LiSr2Ge3 (Fddd)
functional: r²SCAN+rVV10
Drude plasma energy (maximum over directions): 1.02 eV
plasma frequency ratio (largest/intermediate): 1.4

Er2GaSi (Pmc21)
functional: r²SCAN+rVV10
Drude plasma energy (maximum over directions): 4.73 eV
plasma frequency ratio (largest/intermediate): 2.0

Au2PbP2 (Cmcm)
functional: r²SCAN+rVV10
Drude plasma energy (maximum over directions): 5.52 eV
plasma frequency ratio (largest/intermediate): 1.1

TbCo3B2 (P6/mmm)
functional: r²SCAN+rVV10
Drude plasma energy (maximum over directions): 4.49 eV
plasma frequency ratio (largest/intermediate): 2.2

RuO2 (I4/m)
functional: r²SCAN+rVV10
Drude plasma energy (maximum over directions): 1.68 eV
plasma frequency ratio (largest/intermediate): 2.2

NiNb8PTe8 (C2/m)
functional: r²SCAN+rVV10
Drude plasma energy (maximum over directions): 1.85 eV
plasma frequency ratio (largest/intermediate): 1.2

Dy5S7 (C2/m)
functional: r²SCAN+rVV10
Drude plasma energy (maximum over directions): 3.39 eV
plasma frequency ratio (largest/intermediate): 2.1